## CuNiP2 in P-3m1, No. 164
r2SCAN meta-GGA results
density of electronic states g(E) within roughly 0.4 eV on either side of the Fermi level: 0.315 states/eV per atom